1. SrHf(AsO4)2 in C2/m, #12, electrons in the conduction band: HSE06+SOC peak relaxation-time-normalized power factor at 300 K 9.7 ×10¹⁰ W/(m K² s), peak relaxation-time-normalized power factor at 600 K 22 ×10¹⁰ W/(m K² s), peak relaxation-time-normalized power factor at 900 K 34 ×10¹⁰ W/(m K² s)
2. Mg2Ga2Se2S3 in P-3m1, electrons: r2SCAN+SOC peak relaxation-time-normalized power factor at 300 K 7.3 ×10¹⁰ W/(m K² s), peak relaxation-time-normalized power factor at 600 K 23 ×10¹⁰ W/(m K² s), peak relaxation-time-normalized power factor at 900 K 42 ×10¹⁰ W/(m K² s)
3. barium lutetium oxide Ba2Lu2O5 in Ima2, #46, electrons in the conduction band: r2SCAN+SOC peak relaxation-time-normalized power factor at 300 K 3.0 ×10¹⁰ W/(m K² s), peak relaxation-time-normalized power factor at 600 K 7.9 ×10¹⁰ W/(m K² s), peak relaxation-time-normalized power factor at 900 K 13 ×10¹⁰ W/(m K² s)
4. SrMgNiH4 in P213, electrons: HSE06+SOC peak relaxation-time-normalized power factor at 300 K 35 ×10¹⁰ W/(m K² s), peak relaxation-time-normalized power factor at 600 K 57 ×10¹⁰ W/(m K² s), peak relaxation-time-normalized power factor at 900 K 64 ×10¹⁰ W/(m K² s)
5. Cd2OSe in I-42d, #122, holes: r2SCAN+SOC (remark: The undoped crystal's own electrons and holes change the coefficient by 10 μV/K or more up to 10¹⁸ per cm³ at 300 K, up to 10¹⁹ at 600 K and up to 10²⁰ at 900 K, and the second set's often at heavier doping and lower temperature too. Those values, of which some even have their sign reversed, hang on the gap, and on giving electrons and holes the same relaxation time. r2SCAN usually makes a gap too narrow. HSE06 gives these bands a gap of 0.81 eV) peak relaxation-time-normalized power factor at 300 K 7.1 ×10¹⁰ W/(m K² s), peak relaxation-time-normalized power factor at 600 K 20 ×10¹⁰ W/(m K² s), peak relaxation-time-normalized power factor at 900 K 32 ×10¹⁰ W/(m K² s)
6. strontium zinc antimonide SrZn2Sb2 in P-3m1, #164, electrons in the conduction band: r2SCAN+SOC (remark: The undoped crystal's own electrons and holes change the coefficient by 10 μV/K or more up to 10¹⁹ per cm³ at 300 K, up to 10¹⁹ at 600 K and up to 10²⁰ at 900 K, and the second set's often at heavier doping and lower temperature too. Those values hang on the overlap, and on giving electrons and holes the same relaxation time. r2SCAN can close a real gap. HSE06 gives these bands a gap of 0.13 eV) peak relaxation-time-normalized power factor at 300 K 6.9 ×10¹⁰ W/(m K² s), peak relaxation-time-normalized power factor at 600 K 25 ×10¹⁰ W/(m K² s), peak relaxation-time-normalized power factor at 900 K 49 ×10¹⁰ W/(m K² s)
7. copper zinc titanium sulfide Cu2ZnTiS4 in I-42m, #121, electrons in the conduction band: HSE06+SOC peak relaxation-time-normalized power factor at 300 K 7.7 ×10¹⁰ W/(m K² s), peak relaxation-time-normalized power factor at 600 K 21 ×10¹⁰ W/(m K² s), peak relaxation-time-normalized power factor at 900 K 33 ×10¹⁰ W/(m K² s)
8. tin niobium oxide Sn2Nb2O7 in C2/m, #12, electrons in the conduction band: HSE06+SOC highest power factor normalised by the relaxation time at 300 K with a Seebeck coefficient of magnitude no less than 100 microvolts per K 15 ×10¹⁰ W/(m K² s)
9. L12 ZrPt3 in Pm-3m, #221, electrons in the conduction band: r2SCAN+SOC (remark: The undoped crystal's own electrons and holes change the coefficient by 10 μV/K or more up to 10²¹ per cm³ at 300 K, up to 10²¹ at 600 K and up to 10²¹ at 900 K, and the second set's often at heavier doping and lower temperature too. Those values hang on the overlap, and on giving electrons and holes the same relaxation time. HSE06 gives these bands no gap) peak relaxation-time-normalized power factor at 300 K 4.5 ×10¹⁰ W/(m K² s), peak relaxation-time-normalized power factor at 600 K 12 ×10¹⁰ W/(m K² s), peak relaxation-time-normalized power factor at 900 K 19 ×10¹⁰ W/(m K² s)
10. rock salt YSb in Fm-3m, #225, electrons in the conduction band: HSE06+SOC peak relaxation-time-normalized power factor at 300 K 1.4 ×10¹⁰ W/(m K² s), peak relaxation-time-normalized power factor at 600 K 5.7 ×10¹⁰ W/(m K² s), peak relaxation-time-normalized power factor at 900 K 13 ×10¹⁰ W/(m K² s)
11. YNbPt2Sn2 in Pmn21, electrons: HSE06+SOC peak relaxation-time-normalized power factor at 300 K 7.4 ×10¹⁰ W/(m K² s), peak relaxation-time-normalized power factor at 600 K 22 ×10¹⁰ W/(m K² s), peak relaxation-time-normalized power factor at 900 K 39 ×10¹⁰ W/(m K² s)
12. BiSbTe3 in P2_1/m, #11, holes: r2SCAN+SOC (remark: The undoped crystal's own electrons and holes change the coefficient by 10 μV/K or more up to 10¹⁸ per cm³ at 300 K, up to 10²⁰ at 600 K and up to 10²⁰ at 900 K, and the second set's often at heavier doping and lower temperature too. Those values, of which some even have their sign reversed, hang on the gap, and on giving electrons and holes the same relaxation time. r2SCAN usually makes a gap too narrow. HSE06 gives these bands a gap of 0.33 eV) peak relaxation-time-normalized power factor at 300 K 21 ×10¹⁰ W/(m K² s), peak relaxation-time-normalized power factor at 600 K 35 ×10¹⁰ W/(m K² s), peak relaxation-time-normalized power factor at 900 K 40 ×10¹⁰ W/(m K² s)
13. barium calcium gallium arsenide Ba2CaGa2As4 in C2/m, #12, electrons in the conduction band: r2SCAN+SOC (remark: The undoped crystal's own electrons and holes change the coefficient by 10 μV/K or more up to 10¹⁸ per cm³ at 300 K, up to 10¹⁹ at 600 K and up to 10²⁰ at 900 K, and the second set's often at heavier doping and lower temperature too. Those values hang on the gap, and on giving electrons and holes the same relaxation time. r2SCAN usually makes a gap too narrow. HSE06 gives these bands a gap of 0.52 eV) peak relaxation-time-normalized power factor at 300 K 10 ×10¹⁰ W/(m K² s), peak relaxation-time-normalized power factor at 600 K 25 ×10¹⁰ W/(m K² s), peak relaxation-time-normalized power factor at 900 K 33 ×10¹⁰ W/(m K² s)
14. C10H14B2CdCl4N2O4 in P-1, holes: HSE06+SOC peak relaxation-time-normalized power factor at 300 K 16 ×10¹⁰ W/(m K² s), peak relaxation-time-normalized power factor at 600 K 21 ×10¹⁰ W/(m K² s), peak relaxation-time-normalized power factor at 900 K 21 ×10¹⁰ W/(m K² s)
15. PO2F in P2_12_12_1, #19, electrons in the conduction band: HSE06+SOC peak relaxation-time-normalized power factor at 300 K 3.2 ×10¹⁰ W/(m K² s), peak relaxation-time-normalized power factor at 600 K 8.7 ×10¹⁰ W/(m K² s), peak relaxation-time-normalized power factor at 900 K 16 ×10¹⁰ W/(m K² s)
16. bismuth indium selenide BiInSe2 in R3m, #160, electrons in the conduction band: r2SCAN+SOC (remark: The undoped crystal's own electrons and holes change the coefficient by 10 μV/K or more up to 10¹⁸ per cm³ at 300 K, up to 10¹⁹ at 600 K and up to 10²⁰ at 900 K, and the second set's often at heavier doping and lower temperature too. Those values, of which some even have their sign reversed, hang on the gap, and on giving electrons and holes the same relaxation time. r2SCAN usually makes a gap too narrow. HSE06 gives these bands a gap of 0.20 eV) highest power factor normalised by the relaxation time at 300 K with a Seebeck coefficient of magnitude no less than 100 microvolts per K 5.5 ×10¹⁰ W/(m K² s), highest power factor normalised by the relaxation time at 600 K with a Seebeck coefficient of magnitude no less than 100 microvolts per K 38 ×10¹⁰ W/(m K² s)
17. InSnSbSe in R3m, #160, electrons in the conduction band: r2SCAN+SOC (remark: The undoped crystal's own electrons and holes change the coefficient by 10 μV/K or more up to 10²⁰ per cm³ at 300 K, up to 10²⁰ at 600 K and up to 10²⁰ at 900 K, and the second set's often at heavier doping and lower temperature too. Those values, of which some even have their sign reversed, hang on the overlap, and on giving electrons and holes the same relaxation time. r2SCAN can close a real gap. HSE06 gives these bands no gap) peak relaxation-time-normalized power factor at 300 K 1.7 ×10¹⁰ W/(m K² s), peak relaxation-time-normalized power factor at 600 K 5.6 ×10¹⁰ W/(m K² s), peak relaxation-time-normalized power factor at 900 K 16 ×10¹⁰ W/(m K² s)
18. B8 MgTe, electrons in the conduction band: r2SCAN+SOC peak relaxation-time-normalized power factor at 300 K 4.6 ×10¹⁰ W/(m K² s), peak relaxation-time-normalized power factor at 600 K 13 ×10¹⁰ W/(m K² s), peak relaxation-time-normalized power factor at 900 K 23 ×10¹⁰ W/(m K² s)
19. CuGeAsS in R3m, #160, electrons in the conduction band: HSE06+SOC peak relaxation-time-normalized power factor at 300 K 9.8 ×10¹⁰ W/(m K² s), peak relaxation-time-normalized power factor at 600 K 30 ×10¹⁰ W/(m K² s), peak relaxation-time-normalized power factor at 900 K 59 ×10¹⁰ W/(m K² s)
20. ordered WSe0.5S1.5 in Pm, #6, holes: HSE06+SOC peak relaxation-time-normalized power factor at 300 K 5.7 ×10¹⁰ W/(m K² s), peak relaxation-time-normalized power factor at 600 K 17 ×10¹⁰ W/(m K² s), peak relaxation-time-normalized power factor at 900 K 30 ×10¹⁰ W/(m K² s)
21. AgIn(SeO4)2 in C2/m, #12, holes: r2SCAN+SOC (remark: The undoped crystal's own electrons and holes change the coefficient by 10 μV/K or more up to 10¹⁸ per cm³ at 900 K, and the second set's often at heavier doping and lower temperature too. Those values hang on the gap, and on giving electrons and holes the same relaxation time. r2SCAN usually makes a gap too narrow. HSE06 gives these bands a gap of 2.76 eV; The holes are so heavy that they may hop rather than move in bands, which the calculation assumes) peak relaxation-time-normalized power factor at 300 K 10 ×10¹⁰ W/(m K² s), peak relaxation-time-normalized power factor at 600 K 9.3 ×10¹⁰ W/(m K² s), peak relaxation-time-normalized power factor at 900 K 8.5 ×10¹⁰ W/(m K² s)
22. TeSO4 in Ima2, #46, electrons in the conduction band: HSE06+SOC peak relaxation-time-normalized power factor at 300 K 15 ×10¹⁰ W/(m K² s), peak relaxation-time-normalized power factor at 600 K 29 ×10¹⁰ W/(m K² s), peak relaxation-time-normalized power factor at 900 K 41 ×10¹⁰ W/(m K² s)
23. BeCdSi2As4 in I-4, #82, holes: HSE06+SOC peak relaxation-time-normalized power factor at 300 K 11 ×10¹⁰ W/(m K² s), peak relaxation-time-normalized power factor at 600 K 40 ×10¹⁰ W/(m K² s), peak relaxation-time-normalized power factor at 900 K 73 ×10¹⁰ W/(m K² s)
24. ordered Ba0.5Sr0.5TiO3 in I4mm, #107, electrons in the conduction band: HSE06+SOC peak relaxation-time-normalized power factor at 300 K 8.4 ×10¹⁰ W/(m K² s), peak relaxation-time-normalized power factor at 600 K 24 ×10¹⁰ W/(m K² s), peak relaxation-time-normalized power factor at 900 K 54 ×10¹⁰ W/(m K² s)
25. Ba3CaTa2O9 in P-3m1, electrons: r2SCAN+SOC peak relaxation-time-normalized power factor at 300 K 16 ×10¹⁰ W/(m K² s), peak relaxation-time-normalized power factor at 600 K 44 ×10¹⁰ W/(m K² s), peak relaxation-time-normalized power factor at 900 K 66 ×10¹⁰ W/(m K² s)
26. Na3POS3 in Cmc21, holes: r2SCAN+SOC (remark: The holes are so heavy that they may hop rather than move in bands, which the calculation assumes) peak relaxation-time-normalized power factor at 300 K 7.0 ×10¹⁰ W/(m K² s), peak relaxation-time-normalized power factor at 600 K 8.6 ×10¹⁰ W/(m K² s), peak relaxation-time-normalized power factor at 900 K 9.0 ×10¹⁰ W/(m K² s)
27. Ca4GeP4 in P4_2/nmc, #137, electrons in the conduction band: HSE06+SOC peak relaxation-time-normalized power factor at 300 K 3.1 ×10¹⁰ W/(m K² s), peak relaxation-time-normalized power factor at 600 K 8.4 ×10¹⁰ W/(m K² s), peak relaxation-time-normalized power factor at 900 K 15 ×10¹⁰ W/(m K² s)
28. calcium tantalum oxide CaTa2O6 in C2/m, #12, electrons in the conduction band: r2SCAN+SOC highest power factor normalised by the relaxation time at 300 K with a Seebeck coefficient of magnitude no less than 100 microvolts per K 14 ×10¹⁰ W/(m K² s)
29. Hf(CN2)2 in Pbcn, #60, electrons in the conduction band: r2SCAN+SOC highest power factor normalised by the relaxation time at 300 K with a Seebeck coefficient of magnitude no less than 100 microvolts per K 8.4 ×10¹⁰ W/(m K² s)
30. Ba3Ge6O12N2 in P-3, #147, electrons in the conduction band: HSE06+SOC peak relaxation-time-normalized power factor at 300 K 2.6 ×10¹⁰ W/(m K² s), peak relaxation-time-normalized power factor at 600 K 7.2 ×10¹⁰ W/(m K² s), peak relaxation-time-normalized power factor at 900 K 13 ×10¹⁰ W/(m K² s)
31. Cu2InBSe4 in I-4, electrons: r2SCAN+SOC peak relaxation-time-normalized power factor at 300 K 1.9 ×10¹⁰ W/(m K² s), peak relaxation-time-normalized power factor at 600 K 7.5 ×10¹⁰ W/(m K² s), peak relaxation-time-normalized power factor at 900 K 16 ×10¹⁰ W/(m K² s)
32. Ag2CdSiSe4 in I-42m, #121, electrons in the conduction band: r2SCAN+SOC (remark: The undoped crystal's own electrons and holes change the coefficient by 10 μV/K or more up to 10¹⁸ per cm³ at 900 K, and the second set's often at heavier doping and lower temperature too. Those values hang on the gap, and on giving electrons and holes the same relaxation time. r2SCAN usually makes a gap too narrow. HSE06 gives these bands a gap of 1.40 eV) peak relaxation-time-normalized power factor at 300 K 1.4 ×10¹⁰ W/(m K² s), peak relaxation-time-normalized power factor at 600 K 3.8 ×10¹⁰ W/(m K² s), peak relaxation-time-normalized power factor at 900 K 6.9 ×10¹⁰ W/(m K² s)